Simulation summary

crystal & symmetry & system & functional & remark & result \\
\hline
isolated neutral In–La atom pair & - & pair potential normalized to the Coulomb repulsion of the bare nuclei, lowest electronic state obtained & scalar-relativistic r2SCAN & not checked against measurements; r2SCAN's free La atom has a configuration that isn't the lowest in CCSD(T) & screening function (1.8 Å apart) 0.000615; screening function (2 Å apart) 0.000290; screening function (2.2 Å apart) 0.000109; screening function (2.4 Å apart) 8.05e-06; screening function (2.6 Å apart) -6.53e-05; screening function (2.8 Å apart) -0.000108 \\
In-Ga-Zn oxide (amorphous, 2:3:1 metal atomic ratio) & - & In atom (bonded to 6 O; 3.11 Å from the defect) at an O vacancy holding two H (charge +2; as one H on metal and a hydroxyl; the missing O was bonded to 2 In, 1 Ga and 1 Zn; nearest metals Ga at 1.8 Å, In at 2.2 Å, Zn at 2.5 Å, In at 2.5 Å and In at 3.6 Å) & LAK on r2SCAN geometries & such values missed their lab check, which had only other elements; a learned potential made the glass & quadrupole coupling C_Q of ¹¹⁵In 206 MHz \\
monoclinic HfZrO₄ & Pc, #7 & Hᵢ–F_O center, polar orthorhombic phase, Hf and Zr in alternate (001) planes, charge -1, spin 1/2, on the O site with 1 Hf and 2 Zr at a mean 2.11 Å, about C1 symmetry, nucleus: Zr with 1 H at 2.04 Å, 6 O at 2.06 to 2.55 Å and 1 F at 2.50 Å, 3.51 Å from the atom with the most spin & hybrid DFT (HSE06) & hardly checked against measurements for such a metal; this charge is never the stable one; the orbital term is left out, and may be large; the isotropic part lacks core polarization & axial ⁹¹Zr hyperfine coupling b (A∥ = a + 2b) -7.33 MHz \\
aqueous cleavage of the Si-Si bond of SiH3-SiH3 (a cluster model of silicon) by HF with HCl & - & 1 M pre-complexed etchant, +3 explicit H2O, direct reaction, no adduct formed & LC-ωPBE-D3(BJ)/SMD//B3LYP-D4 & this method missed its lab check; the change with temperature is unreliable & log10 of the Eyring rate per bond in s⁻¹ (80 °C, 1 mol/L of preassociated etchant) -6.5 \\
amorphous InGaZnO4 of low density (5.24 g/cm³) & - & O atom (bonded to 3 In at 2.15 to 2.17 Å), defect-free, quenched sample 7 & r2SCAN with semicore states & such values missed their lab check; a learned potential made the glass & quadrupole coupling C_Q of ¹⁷O 4.95 MHz \\
amorphous ternary oxide containing indium and zinc in a mole ratio of 5 to 1 & - & interstitial H (charge 0; as H on metal; nearest metals In at 2.0 Å, In at 2.1 Å, Zn at 3.1 Å, In at 3.2 Å and In at 3.5 Å) & HSE06 on r2SCAN geometries & not checked against measurements; a learned potential made the glass; the structure isn't a minimum in HSE06; this form is never the stable one in HSE06 & standard deviation of the whole ESR pattern from In, Ga and H hyperfine splittings 51.4 mT; standard deviation of the whole ESR pattern from In, Ga and H hyperfine splittings (without the nucleus that adds most) 36.0 mT; participation ratio of the spin (as a share of a cell of about 170 atoms) 0.031 \\
transformation of surface-bound Ti(NH)F₄ into surface-bound Ti(HF)NF₃ on the nitrogen/titanium-terminated (100) face of TiN & - & - & rev-vdW-DF2 & this method missed its lab check & activation barrier from the adsorbed reactant 1.85 eV \\
zinc-blende GaSb & F4̄3m, #216 & Bᵢ & r2SCAN+rVV10 & the guest may have taken a host atom's site & distance from the B atom to its nearest neighbour, Sb (charge +1) 2.36 Å \\
Si₃N₄ with an overlayer of SiO₂ & - & N vacancy (charge -1; 5.8 Å into the amorphous Si3N4 from the interface; nearest its centre are Si at 1.1 Å, Si at 1.7 Å and Si at 1.8 Å) in a stack & PBEsol on HSE06 geometries & atoms' shifts narrowly missed their lab check; one small model of the interface & initial-state Si 2p binding-energy shift caused by the defect (one atom 1.1 Å from the defect's centre) -0.58 eV; initial-state Si 2p binding-energy shift caused by the defect (one atom 1.7 Å from the defect's centre) -0.58 eV; initial-state Si 2p binding-energy shift caused by the defect (one atom 1.8 Å from the defect's centre) -1.00 eV; initial-state N 1s binding-energy shift caused by the defect (one atom 2.5 Å from the defect's centre) -0.28 eV; initial-state N 1s binding-energy shift caused by the defect (one atom 2.6 Å from the defect's centre) -0.29 eV; initial-state N 1s binding-energy shift caused by the defect (one atom 2.7 Å from the defect's centre, the 3rd highest in value of 3 sorts there) -0.53 eV \\
attack of H₃PO₄(aq) that breaks the Si–N bond of Si(NH₂)₂F-NHSiH₃ (a cluster representing silicon nitride) & - & plus 2 explicit H2O, etchant conc. 1 M, proceeding associatively & ωB97M-V/C-PCM//B3LYP-D4 & this method missed its lab check & Gibbs energy of the third intermediate relative to the separated reactants (adduct, 25 °C) -55.1 kJ/mol; Gibbs energy of the fourth intermediate relative to the separated reactants (adduct, 25 °C) -57.1 kJ/mol; Gibbs energy of the fifth intermediate relative to the separated reactants (adduct, 25 °C) -72.9 kJ/mol; Gibbs energy of the sixth transition state relative to the separated reactants (Si-N breaks, 25 °C) -63.3 kJ/mol; Gibbs energy of the product complex relative to the separated reactants (25 °C) -79.8 kJ/mol \\
conversion of Si(OH)₂(CH₃)(OSiH₃) and H₂O to CH₄ and Si(OH)₃(OSiH₃) in an aqueous medium & - & in pure water, 1 M undissociated molecules, continuum solvation only & PBE0-D3(BJ)/SMD//B3LYP-D4 & checked against only a few measurements & Gibbs energy of reaction at 25 °C -93.6 kJ/mol \\
the gas-phase dissociative electron attachment e⁻ + SiMe3(NH2) → SiMe2(NH2) + CH3⁻ & - & - & ωB97M-V//ωB97X-D3(BJ) & not checked against measurements & thermochemical threshold energy at 0 K 3.92 eV \\
the reaction CHCO* → CHC* + O* on Mo(110) & - & - & optB88-vdW//rev-vdW-DF2 & not checked against measurements & reaction energy (each species adsorbed separately) -1.99 eV \\
gaseous TaF5(AsH3) & - & name: (arsine)pentafluorotantalum & binary-encounter-Bethe (BEB) theory on Hartree-Fock orbitals with an ωB97M-V threshold & not checked against measurements; Hartree-Fock's electronic state may differ from DFT's & total electron-impact ionization cross section at 100 eV 11.7 Å²; total electron-impact ionization cross section at 200 eV 10.5 Å²; total electron-impact ionization cross section at 500 eV 6.78 Å²; total electron-impact ionization cross section at 1000 eV 4.29 Å² \\
polar orthorhombic (space group No. 29) Hf₀.₅Zr₀.₅O₂ co-substituted with La (3.12% of cation sites) and Sc (3.12% of cation sites) plus compensating O-site vacancies (1.56% of O sites) & - & fully relaxed, one Hf₁₅Zr₁₅LaScO₆₃ SQS, lowest unconstrained polarization switching pathway found for 32 f.u. & HSE06 on r2SCAN+rVV10 geometries & - & calculated band gap (at the transition state) 5.54 eV \\
Ga₂O₃ in the amorphous state & - & Ga atom (bonded to 4 O; to 5 O without the defect; 3.27 Å from the defect) at an O vacancy (charge +2; the missing O was bonded to 2 Ga; nearest metals Ga at 2.4 Å, Ga at 2.7 Å, Ga at 3.0 Å, Ga at 3.3 Å and Ga at 3.5 Å) & HSE06 on r2SCAN geometries & such values missed their lab check; a learned potential made the glass; the sign means little, as η is near 1 & quadrupole coupling C_Q of ⁷¹Ga -21.9 MHz \\